DFT results

According to harmonic transition-state theory on optB88-vdW//rev-vdW-DF2, MoO2Cl2(a) → MoO2Cl(a) + Cl(a) on Si-terminated t-MoSi2(112) predosed to a coverage of 12.1 O atoms/nm² (in-plane cell area 1.24 nm²) (remark: the same calculation in rev-vdW-DF2 missed its lab check on clean surfaces' barriers; the surface itself rearranges; an adsorbed state may be short-lived; it may split as it lands; the layer has a lower arrangement that the search missed; the saddle has no imaginary mode on a rigid slab; the layer rearranges into a higher form than its reference, and a lower one may exist; may include a further rebuilding of the surface; DFT didn't follow the whole path) has a log10(k_f/s⁻¹) at 200 °C of -18.6, a log10(k_f/s⁻¹) at 300 °C of -13.4 and a log10(k_f/s⁻¹) at 400 °C of -9.8.
At the harmonic transition-state theory on optB88-vdW//rev-vdW-DF2 level, the reaction CHNH2* → CNH2* + H* on Si-terminated C54-TiSi2(111) (remark: the same calculation in rev-vdW-DF2 missed its lab check on barriers) shows a log10(k_f/s⁻¹) at 200 °C of 5.7, a log10(k_f/s⁻¹) at 300 °C of 7.1, a log10(k_f/s⁻¹) at 400 °C of 8.1 and a log10(k_rev/s⁻¹) at 300 °C, per site at unit coverages of 9.1.
At the harmonic transition-state theory on RPBE//rev-vdW-DF2 level, the reaction Al(C2H5)3I* → Al(C2H5)3* + I* on Al-terminated Al3Ta(110) (remark: only an estimate, as no saddle converged) shows a log10(k_f/s⁻¹) at 200 °C of 9.9, a log10(k_f/s⁻¹) at 300 °C of 10.4, a log10(k_f/s⁻¹) at 400 °C of 10.8 and a log10(k_rev/s⁻¹) at 300 °C, per site at unit coverages of 10.7.
At the harmonic transition-state theory on optB88-vdW//rev-vdW-DF2 level, the decomposition of surface-bound CH2NCH to surface-bound CH2NC and hydrogen adatom on Cu(111) (remark: the same calculation in rev-vdW-DF2 missed its lab check on barriers) shows a log10(k_f/s⁻¹) at 200 °C of 6.1, a log10(k_f/s⁻¹) at 300 °C of 7.6, a log10(k_f/s⁻¹) at 400 °C of 8.6 and a log10(k_rev/s⁻¹) at 300 °C, per site at unit coverages of 6.2.
At the harmonic transition-state theory on r²SCAN+rVV10//rev-vdW-DF2 level, the dissociation of adsorbed Al(CH3CH(CH2)CH3)3I into adsorbed Al(CH3CH(CH2)CH3)3 and I on Al-terminated Al3Ti(110) (remark: the same calculation in rev-vdW-DF2 missed its lab check on barriers; no saddle was found on the path) shows a log10(k_f/s⁻¹) at 200 °C of 11.1, a log10(k_f/s⁻¹) at 300 °C of 11.7, a log10(k_f/s⁻¹) at 400 °C of 12.1 and a log10(k_rev/s⁻¹) at 300 °C, per site at unit coverages of 10.7.
According to harmonic transition-state theory on r²SCAN+rVV10//rev-vdW-DF2, the splitting of adsorbed BO into boron and oxygen adatoms on the nickel-terminated (100) face of delta-phase Ni2Si (axes chosen so that b < a < c) (remark: the same calculation in rev-vdW-DF2 missed its lab check on barriers) has a log10(k_f/s⁻¹) at 200 °C of -9.0, a log10(k_f/s⁻¹) at 300 °C of -5.3, a log10(k_f/s⁻¹) at 400 °C of -2.7 and a log10(k_rev/s⁻¹) at 300 °C, per site at unit coverages of 7.3.
At the harmonic transition-state theory on rev-vdW-DF2 level, cyclo[CH(O)CHCHCHCHCH]* decomposition to C6H6* and adsorbed atomic oxygen on the (111) surface of iridium (remark: this method missed its lab check on barriers) shows a log10(k_f/s⁻¹) at 200 °C of 0.1, a log10(k_f/s⁻¹) at 300 °C of 2.4, a log10(k_f/s⁻¹) at 400 °C of 4.0 and a log10(k_rev/s⁻¹) at 300 °C, per site at unit coverages of -2.5.
At the harmonic transition-state theory on rev-vdW-DF2 level, the reaction Ru(tmm)* + O* → Ru* + CH2C(CH2)CH2O* on Ru(10-11) (tmm: trimethylenemethane) (remark: this method missed its lab check on barriers; the saddle is only one stage's, and another may be higher; DFT didn't follow the whole path) shows a log10(k_f/s⁻¹) at 200 °C, per site at unit coverages of -9.7, a log10(k_f/s⁻¹) at 300 °C, per site at unit coverages of -5.7, a log10(k_f/s⁻¹) at 400 °C, per site at unit coverages of -2.8 and a log10(k_rev/s⁻¹) at 300 °C, per site at unit coverages of 3.6.
At the harmonic transition-state theory on r²SCAN+rVV10//rev-vdW-DF2 level, the reaction CH2* → CH* + H* on Si-terminated Mo3Si(110) (remark: the same calculation in rev-vdW-DF2 missed its lab check on barriers) shows a log10(k_f/s⁻¹) at 200 °C of 8.0, a log10(k_f/s⁻¹) at 300 °C of 8.9, a log10(k_f/s⁻¹) at 400 °C of 9.5 and a log10(k_rev/s⁻¹) at 300 °C, per site at unit coverages of 11.1.
According to harmonic transition-state theory on r²SCAN+rVV10//rev-vdW-DF2, the Langmuir–Hinshelwood step cyclo[C(CC)CHCHCHCHCH](a) + O(a) → cyclo[C(CC)CCHCHCHCH](a) + OH(a) over Mo(111) (remark: the same calculation in rev-vdW-DF2 missed its lab check on barriers) has a log10(k_f/s⁻¹) at 200 °C, per site at unit coverages of 0.6, a log10(k_f/s⁻¹) at 300 °C, per site at unit coverages of 2.7, a log10(k_f/s⁻¹) at 400 °C, per site at unit coverages of 4.3 and a log10(k_rev/s⁻¹) at 300 °C, per site at unit coverages of 4.0.
According to harmonic transition-state theory on rev-vdW-DF2, the formation of MoO(NH)Cl3* and HCl* from MoO(NH)Cl4* and H* on the (001) facet of β-Mo2N terminated by both molybdenum and nitrogen (remark: this method missed its lab check on barriers; a much lower path may exist; only an estimate, as no saddle converged; further bonds break past the saddle) has a log10(k_f/s⁻¹) at 200 °C, per site at unit coverages of -12.1, a log10(k_f/s⁻¹) at 300 °C, per site at unit coverages of -7.5, a log10(k_f/s⁻¹) at 400 °C, per site at unit coverages of -4.4 and a log10(k_rev/s⁻¹) at 300 °C, per site at unit coverages of -13.1.
According to harmonic transition-state theory on optB88-vdW//rev-vdW-DF2, the reaction Co(CO)(NO)* → Co(NO)* + CO* on Al/Co-terminated CoAl(110) (remark: the same calculation in rev-vdW-DF2 missed its lab check on barriers) has a log10(k_f/s⁻¹) at 200 °C of 11.1, a log10(k_f/s⁻¹) at 300 °C of 11.7, a log10(k_f/s⁻¹) at 400 °C of 12.1 and a log10(k_rev/s⁻¹) at 300 °C, per site at unit coverages of 9.5.
At the harmonic transition-state theory on optB88-vdW//rev-vdW-DF2 level, the dissociation of adsorbed cyclo[C(CH2CH3)(SiH3)CHCHCHCH] into adsorbed EtCp and SiH3 on the Si-terminated (111) surface of NiSi2 (remark: the same calculation in rev-vdW-DF2 missed its lab check on barriers) shows a log10(k_f/s⁻¹) at 200 °C of 4.6, a log10(k_f/s⁻¹) at 300 °C of 6.2, a log10(k_f/s⁻¹) at 400 °C of 7.3, a log10(k_rev/s⁻¹) at 300 °C, per site at unit coverages of -3.2 and a log10 of the reactive sticking coefficient at 300 °C of -4.3.
According to harmonic transition-state theory on r²SCAN+rVV10//rev-vdW-DF2, AlH3Br* + ScBr2* → AlH2Br* + ScHBr2* on Al3Sc(111) (Al/Sc termination) (remark: the same calculation in rev-vdW-DF2 missed its lab check on barriers; a lower minimum lies just before the saddle; further bonds break past the saddle) has a log10(k_f/s⁻¹) at 200 °C, per site at unit coverages of 13.0, a log10(k_f/s⁻¹) at 300 °C, per site at unit coverages of 13.1 and a log10(k_f/s⁻¹) at 400 °C, per site at unit coverages of 13.1.
According to harmonic transition-state theory on optB88-vdW//rev-vdW-DF2, the reaction Rh(cod)(Cp)* + O* → Rh(cyclo[CCHCHCHCH])(cod)* + OH* on Rh(111) (cod: 1,5-cyclooctadiene) (remark: the same calculation in rev-vdW-DF2 missed its lab check on barriers) has a log10(k_f/s⁻¹) at 200 °C, per site at unit coverages of 1.9, a log10(k_f/s⁻¹) at 300 °C, per site at unit coverages of 3.9, a log10(k_f/s⁻¹) at 400 °C, per site at unit coverages of 5.3 and a log10(k_rev/s⁻¹) at 300 °C, per site at unit coverages of -10.7.
At the harmonic transition-state theory on RPBE//rev-vdW-DF2 level, the reaction SiBr2I* → SiBrI* + Br* on Si-terminated HfSi(210) (axes b < c < a) shows a log10(k_f/s⁻¹) at 200 °C of 11.8, a log10(k_f/s⁻¹) at 300 °C of 11.9, a log10(k_f/s⁻¹) at 400 °C of 12.0 and a log10(k_rev/s⁻¹) at 300 °C, per site at unit coverages of 8.4.